Simulation summary

Calculations on SrPtAs (space group P-6m2) with r²SCAN (remark: doubtful) yield an ab-plane electron-phonon resistivity at 300 K of 24.69 μΩ·cm, a 300 K lattice-scattering resistivity along c of 210.0 μΩ·cm and an electron-phonon coupling constant λ of 0.705.

Calculations on Ba4Bi2CaO2 (space group P4/mmm, #123) with MACE-MPA-0 (machine-learned potential) yield a bulk elastic modulus of 36 GPa.

Calculations on Ba2HN2 (space group C2/c, #15) with GGA-PBEsol yield an average DOS within approximately ±0.2 eV of the Fermi level of 0.411 states/eV per atom, a G_Hill of 16.93 GPa, a Young's modulus (Voigt–Reuss–Hill average) of 43.56 GPa, a ν (Hill average) of 0.287, a v_L (polycrystal) of 3.337 km/s and a transverse acoustic velocity v_T in polycrystalline form of 1.825 km/s.

With r²SCAN, we obtain for GdSc4 (space group I4/mmm, #139) an average DOS within approximately ±0.4 eV of the Fermi level of 1.646 states/eV per atom and a highest spin magnetic moment among all atomic sites of 7.403 Bohr magnetons.

With GGA-PBEsol, we obtain for Al4As4GaN (space group I-4, #82) a theoretical minimum direct energy gap of 1.255 eV.

Calculations on silver tricyanomethanide (space group Ima2, #46) with r2SCAN+rVV10 yield a theoretical minimum direct energy gap of 3.871 eV.

With GGA-PBEsol, we obtain for Li4AuNI2 (space group Immm) (remark: doubtful) an electron effective mass of 0.26 m₀.

With WC, we obtain for Cd2Fe3Si (space group R-3m, #166) (+0.8% biaxial strain in the (0001) plane) an average DOS within approximately ±0.2 eV of the Fermi level of 0.819 states/eV per atom, a degree of spin polarisation around E_F of -57.71 % and a highest spin magnetic moment among all atomic sites of 2.145 Bohr magnetons.